DFT results

| Crystal | Space group | Functional | Spectral reflectance R(λ) at 450 nm [%] | Spectral reflectance R(λ) at 550 nm [%] | Spectral reflectance R(λ) at 633 nm [%] | Spectral reflectance R(λ) at 650 nm [%] |
|---|---|---|---|---|---|---|
| Ga₇Ag₄Cu | P-3m1, #164 | r²SCAN | 81 | 81 | 82 | 82 |